Computed values

Within BEEF-vdW, a (11-20)-oriented surface of calcium nickel oxide (CaNiO3) (R-3c, No. 167) (t_film = 10.6 Å) is found to have a density of states within about 0.2 eV of the Fermi energy of 0.611 states/eV per atom.
Within r2SCAN+SOC, intermetallic Pt2CuZn (11-20) (R-3m, No. 166) (t_film = 4.1 Å) is found to have a density of states within about 0.2 eV of the Fermi energy of 0.729 states/eV per atom.